Computed values

formula	system	method	remark	result
0°-aligned MoS<sub>2</sub> bilayer undergoing interlayer slip from AbA-BcB to AbA-CaC stacking	under 1 GPa of vertical compressive stress, atomic planes lettered upward, capitals mark anions	optB86b-vdW	not checked against measurements; this method probably binds layers somewhat too strongly	sliding barrier ΔE 21.52 meV per unit cell; barrier height per unit area along the sliding path 2.487 meV Å⁻²
parallel bilayer of GaSe-type AlSe on PtSe2 sliding from AbC AbbA to AbC BccB stacking	stacking listed bottom to top, anions in uppercase, layers strained to a common in-plane lattice constant	r²SCAN+rVV10	not checked against measurements	energy barrier to sliding out of AbC BccB stacking 15.15 meV per unit cell; sliding barrier per area (out of AbC BccB stacking) 1.268 meV/Å²; interlayer sliding barrier for sliding away from AbC AbbA stacking 13.30 meV per unit cell; peak interlayer shear stress (out of AbC BccB stacking) 278 MPa
bilayer of GaSe-type In2SSe (S-In-In-Se from the bottom) sliding from AbbA BaaB to AbbA CbbC stacking	stacking order: bottom → top, anions: uppercase	r²SCAN+rVV10	not checked against measurements	energy barrier for layer sliding from AbbA CbbC stacking 17.01 meV per unit cell; peak interlayer shear stress (out of AbbA BaaB stacking) 301 MPa